First-principles data

[B3LYP-D4/C-PCM] second transition state in the aqueous cleavage of the Ge-O bond of Ge(OH)3-OSiH3 (a cluster model of SiGe's oxide) by F⁻, 6 further explicit waters, etchant at 1 mol/L, associative path; at this point: Ge-O breaks: Ge–O_LG distance (LG: leaving group) = 2.718 angstrom, magnitude of the unstable-mode frequency = 98 cm⁻¹
[B3LYP-D4/C-PCM] the fourth transition state in the aqueous cleavage of the Ge-O bond of Ge(OH)F2-OSiH3 (a cluster model of SiGe's oxide) by water, 3 further explicit waters, in pure water, associative path; at this point: H transfer: Ge–O_LG distance (LG: leaving group) = 1.938 angstrom, magnitude of the unstable-mode frequency = 567 cm⁻¹
[B3LYP-D4/C-PCM] intermediate in the aqueous cleavage of the Ge-O bond of Ge(GeH3)2(OH)-OGeH3 (a cluster model of germanium's native oxide) by acid hydrolysis with H3O⁺, 3 further explicit waters, etchant at 1 mol/L, associative path; at this point: adduct: Ge–O_LG distance (LG: leaving group) = 1.986 angstrom
[B3LYP-D4/C-PCM] first intermediate on the reaction path for Ge–O cleavage by HF2⁻(aq) in GeO2 modeled as the Ge(OH)3-OGe(OH)3 cluster, 6 further explicit waters, etchant at 1 mol/L, associative path; at this point: adduct: Ge–O_LG distance (LG: leaving group) = 1.886 angstrom, Ge–F bond distance (new bond) = 1.878 angstrom, angle of the new bond relative to the bond to the leaving group = 175 deg
[B3LYP-D4/C-PCM] transition state 3 in the aqueous-phase Ge–O scission of the GeO2 model cluster Ge(OH)3-OGe(OH)3 by H3PO4, 1 further explicit water, etchant at 1 mol/L, associative path; at this point: 2 H transfers: Ge–O_LG distance (LG: leaving group) = 1.855 angstrom, magnitude of the unstable-mode frequency = 499 cm⁻¹
[B3LYP-D4/C-PCM] the first transition state in the aqueous cleavage of the Ge-O bond of Ge(OGeH3)2(OH)-OGeH3 (a cluster model of GeO2) by HF, 3 further explicit waters, etchant at 1 mol/L, associative path; at this point: Ge-F forms: Ge–O_LG distance (LG: leaving group) = 1.778 angstrom, magnitude of the unstable-mode frequency = 122 cm⁻¹, germanium–fluorine separation along the forming bond = 2.461 angstrom, attack angle relative to the bond to the leaving group = 82 deg
[B3LYP-D4/C-PCM] intermediate species in Ge–O bond rupture through attack of HF2⁻ on Ge(OH)3-OGe(OH)3 (a molecular model of GeO2) in aqueous medium, no further explicit waters, etchant at 1 mol/L, associative path; at this point: adduct: Ge–O_LG distance (LG: leaving group) = 1.861 angstrom, Ge–F bond distance (new bond) = 1.868 angstrom, angle of the new bond relative to the bond to the leaving group = 178 deg
[B3LYP-D4/C-PCM] the second intermediate in the aqueous cleavage of the Ge-O bond of Ge(OH)-OGeOH (a cluster model of GeO) by water, 3 further explicit waters, in pure water, associative path; at this point: adduct: Ge–O_LG distance (LG: leaving group) = 2.095 angstrom
[B3LYP-D4/C-PCM] fourth transition state in the aqueous cleavage of the Ge-O bond of GeF3-OSi(OH)3 (a cluster model of a silicate of Ge) by HCl, 3 further explicit waters, etchant at 1 mol/L, its parts already together, associative path; at this point: H transfer: Ge–O_LG distance (LG: leaving group) = 2.135 angstrom, magnitude of the unstable-mode frequency = 264 cm⁻¹